DFT results

Task: estimate the r2SCAN with HSE06's shift result for glassy hafnium tantalum zirconium oxide (Ta/(Hf+Ta+Zr) = 0.27, Zr/(Hf+Ta+Zr) = 0.08) (remark: a learned potential made the glass).
Answer: calculated Tauc gap 4.91 eV and refractive index at 633 nm 2.129